DFT-r2SCAN run on amorphous InGaZnO4 of low density (5.53 g/cm³), O atom (neighbours Ga at 1.84 Å (which has 4 O), Ga at 1.86 Å (3 O), In at 2.30 Å (6 O); 2.48 Å from the defect) at an O vacancy (charge +1; the missing O was bonded to 2 Ga and 3 Zn; nearest metals Ga at 1.6 Å, Zn at 2.3 Å, Zn at 2.4 Å, Ga at 2.4 Å and Zn at 2.4 Å) (remark: not checked against measurements; a learned potential made the glass; this form is never the stable one in HSE06) finished: isotropic ¹⁷O hyperfine coupling = -59.8 MHz, principal ¹⁷O hyperfine value (smallest in size) = -47.3 MHz, principal ¹⁷O hyperfine value (middle in size) = -47.6 MHz, principal ¹⁷O hyperfine value (largest in size) = -84.5 MHz
DFT-r2SCAN run on amorphous indium gallium zinc oxide with an atomic ratio of In:Ga:Zn = 1:3:6, O atom (neighbours Zn at 1.88 Å (which has 3 O), Zn at 1.89 Å (4 O), In at 2.04 Å (5 O); 2.84 Å from the defect) at an O vacancy (charge +1; the missing O was bonded to 4 Zn; nearest metals Zn at 1.8 Å, Zn at 2.1 Å, Zn at 2.7 Å, Zn at 2.8 Å and Ga at 3.5 Å) (remark: not checked against measurements; a learned potential made the glass; this form is never the stable one in HSE06) finished: isotropic ¹⁷O hyperfine coupling = -45.3 MHz, principal ¹⁷O hyperfine value (smallest in size) = -38.4 MHz, principal ¹⁷O hyperfine value (middle in size) = -38.7 MHz, principal ¹⁷O hyperfine value (largest in size) = -58.9 MHz
DFT-r2SCAN run on Ga-Zn-O in the amorphous phase (Ga:Zn at. ratio 1:1), O atom (neighbours Ga at 1.82 Å (which has 3 O), Ga at 1.86 Å (4 O), Zn at 2.00 Å (4 O); 2.88 Å from the defect) at an O vacancy holding one H (charge 0; as H on metal; the missing O was bonded to 1 Ga and 2 Zn; nearest metals Zn at 1.5 Å, Zn at 2.1 Å, Ga at 2.7 Å, Ga at 3.0 Å and Ga at 3.4 Å) (remark: not checked against measurements; a learned potential made the glass; this form is never the stable one in HSE06) finished: isotropic ¹⁷O hyperfine coupling = -49.1 MHz, principal ¹⁷O hyperfine value (smallest in size) = -32.8 MHz, principal ¹⁷O hyperfine value (middle in size) = -33.0 MHz, principal ¹⁷O hyperfine value (largest in size) = -81.6 MHz
LAK on r2SCAN geometries run on amorphous indium gallium zinc oxide with an atomic ratio of In:Ga:Zn = 5:1:6, O atom (neighbours Zn at 2.02 Å (which has 4 O), In at 2.08 Å (5 O), In at 2.33 Å (4 O), In at 2.36 Å (6 O); 4.62 Å from the defect) at an O vacancy holding one H (charge 0; as H on metal; the missing O was bonded to 3 In and 1 Zn; nearest metals Zn at 1.9 Å, In at 2.5 Å, Zn at 2.6 Å, In at 2.6 Å and In at 2.8 Å) (remark: not checked against measurements; a learned potential made the glass; the structure isn't a minimum in HSE06; it may ionize in a larger cell; this form is never the stable one in HSE06) finished: isotropic ¹⁷O hyperfine coupling = -83.0 MHz, principal ¹⁷O hyperfine value (smallest in size) = -76.0 MHz, principal ¹⁷O hyperfine value (middle in size) = -76.0 MHz, principal ¹⁷O hyperfine value (largest in size) = -97.0 MHz
HSE06 on r2SCAN geometries run on amorphous indium gallium zinc oxide with an atomic ratio of In:Ga:Zn = 1:3:2, O atom (neighbours Ga at 1.82 Å (which has 3 O), Ga at 1.93 Å (4 O), Zn at 2.11 Å (4 O); 1.92 Å from the defect) at an O vacancy (charge +1; the missing O was bonded to 3 Ga; nearest metals Ga at 1.7 Å, Ga at 1.8 Å, Ga at 1.9 Å, Zn at 3.5 Å and Zn at 3.5 Å) (remark: not checked against measurements; a learned potential made the glass; this form is never the stable one in HSE06) finished: isotropic ¹⁷O hyperfine coupling = -58.8 MHz, principal ¹⁷O hyperfine value (smallest in size) = -42.2 MHz, principal ¹⁷O hyperfine value (middle in size) = -43.1 MHz, principal ¹⁷O hyperfine value (largest in size) = -91.0 MHz
LAK on r2SCAN geometries run on amorphous Ga-Zn oxide (Ga:Zn = 1:2), O atom (neighbours Zn at 1.98 Å (which has 4 O), Ga at 2.00 Å (3 O), Zn at 2.06 Å (4 O), Zn at 2.31 Å (4 O); 4.35 Å from the defect) at an O vacancy holding one H (charge 0; as H on metal; the missing O was bonded to 1 Ga and 3 Zn; nearest metals Zn at 1.7 Å, Zn at 1.9 Å, Zn at 2.3 Å, Ga at 2.7 Å and Zn at 3.3 Å) (remark: not checked against measurements; a learned potential made the glass; this form is never the stable one in HSE06) finished: isotropic ¹⁷O hyperfine coupling = -146 MHz, principal ¹⁷O hyperfine value (smallest in size) = -129 MHz, principal ¹⁷O hyperfine value (middle in size) = -129 MHz, principal ¹⁷O hyperfine value (largest in size) = -180 MHz
LAK on r2SCAN geometries run on amorphous indium gallium zinc oxide with an atomic ratio of In:Ga:Zn = 1:2:1, O atom (neighbours Ga at 1.86 Å (which has 4 O), Ga at 1.94 Å (5 O), Zn at 1.96 Å (4 O); 3.16 Å from the defect) at an O vacancy (charge +1; the missing O was bonded to 3 Ga; nearest metals Ga at 1.7 Å, Ga at 1.9 Å, Ga at 2.6 Å, Ga at 3.4 Å and Zn at 3.4 Å) (remark: not checked against measurements; a learned potential made the glass; this form is never the stable one in HSE06) finished: isotropic ¹⁷O hyperfine coupling = -38.4 MHz, principal ¹⁷O hyperfine value (smallest in size) = -26.8 MHz, principal ¹⁷O hyperfine value (middle in size) = -26.9 MHz, principal ¹⁷O hyperfine value (largest in size) = -61.5 MHz
HSE06 on r2SCAN geometries run on In-Zn-O in the amorphous phase (In:Zn at. ratio 2:1), O atom (neighbours In at 2.15 Å (which has 4 O), In at 2.17 Å (6 O), In at 2.17 Å (5 O), In at 2.22 Å (5 O); 3.5 Å from the defect) at an O vacancy (charge +1; the missing O was bonded to 2 In and 1 Zn; nearest metals Zn at 2.0 Å, In at 2.0 Å, In at 2.0 Å, In at 3.6 Å and Zn at 3.6 Å) (remark: not checked against measurements; a learned potential made the glass; the structure isn't a minimum in HSE06; it may ionize in a larger cell; this form is never the stable one in HSE06) finished: isotropic ¹⁷O hyperfine coupling = -42.0 MHz, principal ¹⁷O hyperfine value (smallest in size) = -33.2 MHz, principal ¹⁷O hyperfine value (middle in size) = -33.4 MHz, principal ¹⁷O hyperfine value (largest in size) = -59.4 MHz
HSE06 on r2SCAN geometries run on amorphous indium gallium zinc oxide with an atomic ratio of In:Ga:Zn = 1:1:2, O atom (neighbours Ga at 1.87 Å (which has 3 O), Zn at 1.90 Å (3 O), In at 2.11 Å (5 O); 2.89 Å from the defect) at an O vacancy (charge +1; the missing O was bonded to 2 In, 1 Ga and 1 Zn; nearest metals Ga at 1.9 Å, In at 2.1 Å, Zn at 2.5 Å, In at 2.7 Å and Ga at 3.0 Å) (remark: not checked against measurements; a learned potential made the glass; this form is never the stable one in HSE06) finished: isotropic ¹⁷O hyperfine coupling = -52.3 MHz, principal ¹⁷O hyperfine value (smallest in size) = -44.2 MHz, principal ¹⁷O hyperfine value (middle in size) = -44.6 MHz, principal ¹⁷O hyperfine value (largest in size) = -68.3 MHz
HSE06 on r2SCAN geometries run on In-Zn-O in the amorphous phase (In:Zn at. ratio 5:1), O atom (neighbours Zn at 1.98 Å (which has 5 O), Zn at 2.07 Å (4 O), Zn at 2.09 Å (5 O), In at 2.20 Å (5 O); 2.34 Å from the defect) with the most spin in its sphere at an O vacancy holding two H (charge +1; as two H on metals; the missing O was bonded to 3 In; nearest metals In at 2.1 Å, In at 2.1 Å, In at 2.2 Å, Zn at 3.3 Å and Zn at 3.4 Å) (remark: a learned potential made the glass; the structure isn't a minimum in HSE06; this form is never the stable one in HSE06) finished: isotropic ¹⁷O hyperfine coupling = -45.0 MHz, principal ¹⁷O hyperfine value (smallest in size) = -2.0 MHz, principal ¹⁷O hyperfine value (middle in size) = -3.0 MHz, principal ¹⁷O hyperfine value (largest in size) = -130 MHz
HSE06 on r2SCAN geometries run on amorphous Ga-Zn oxide (Ga:Zn = 5:1), O atom (neighbours Ga at 1.84 Å (which has 4 O), Ga at 1.89 Å (5 O), Ga at 2.03 Å (5 O); H at 1.88 Å; 1.88 Å from the defect) at interstitial H (charge 0; as H on metal; nearest metals Ga at 2.0 Å, Ga at 2.4 Å, Ga at 2.9 Å, Ga at 3.0 Å and Ga at 3.0 Å) (remark: a learned potential made the glass; this form is never the stable one in HSE06) finished: isotropic ¹⁷O hyperfine coupling = -76.0 MHz, principal ¹⁷O hyperfine value (smallest in size) = -54.0 MHz, principal ¹⁷O hyperfine value (middle in size) = -54.0 MHz, principal ¹⁷O hyperfine value (largest in size) = -121 MHz
LAK on r2SCAN geometries run on amorphous indium gallium zinc oxide with an atomic ratio of In:Ga:Zn = 2:1:2, O atom (neighbours Ga at 1.87 Å (which has 5 O), Zn at 1.92 Å (4 O), Zn at 1.98 Å (5 O); 3.32 Å from the defect) at an O vacancy (charge +1; the missing O was bonded to 1 In and 3 Zn; nearest metals In at 2.2 Å, Zn at 2.2 Å, Zn at 2.3 Å, Zn at 2.5 Å and Zn at 3.7 Å) (remark: not checked against measurements; a learned potential made the glass; it may ionize in a larger cell; this form is never the stable one in HSE06) finished: isotropic ¹⁷O hyperfine coupling = -47.5 MHz, principal ¹⁷O hyperfine value (smallest in size) = -41.6 MHz, principal ¹⁷O hyperfine value (middle in size) = -41.8 MHz, principal ¹⁷O hyperfine value (largest in size) = -59.0 MHz
HSE06 on r2SCAN geometries run on amorphous indium gallium zinc oxide with an atomic ratio of In:Ga:Zn = 2:1:1, O atom (neighbours Zn at 2.06 Å (which has 4 O), In at 2.11 Å (5 O), In at 2.12 Å (5 O), In at 2.40 Å (6 O); 3.09 Å from the defect) at an O vacancy (charge +1; the missing O was bonded to 3 In and 1 Zn; nearest metals In at 2.1 Å, Zn at 2.2 Å, In at 2.3 Å, In at 2.5 Å and Ga at 3.3 Å) (remark: not checked against measurements; a learned potential made the glass; it may ionize in a larger cell; this form is never the stable one in HSE06) finished: isotropic ¹⁷O hyperfine coupling = -62.1 MHz, principal ¹⁷O hyperfine value (smallest in size) = -54.5 MHz, principal ¹⁷O hyperfine value (middle in size) = -54.8 MHz, principal ¹⁷O hyperfine value (largest in size) = -76.8 MHz